Calculated properties

Compound; Symmetry; Theory; Remark; Incompressibility [GPa]
Ga4PSb3; P-43m; DFT (PBEsol); -; 58
P2SeTeY4; C2/m; PET-MAD-S 1.6 (machine-learned potential); -; 66
Ag7Au2; P-31m; EAM (force field); -; 110
Rh5Ti6V; Cmmm; DFT (PBEsol); -; 202
C6MoNb5; P-62m; SevenNet-l3i5 (machine-learned potential); -; 262
Mn2VZn; P4/mmm; DFT (r2SCAN); doubtful; 82
Mn2Rh6B; Fm-3m; DFT (PBEsol); -; 233
CaCl2CsH; P4/mmm; PET-MAD-S 1.6 (machine-learned potential); -; 27
AlMg3Pt2Y3; P-62m; DFT (PBEsol); -; 79
Ti2NbP; Cmcm; DFT (r2SCAN); -; 173
Pd5Ag2Au2Sn3; Imm2; PET-MAD-S 1.6 (machine-learned potential); -; 110
HgMg2SSe3Zn; Pm; MACE-MPA-0 (machine-learned potential); -; 48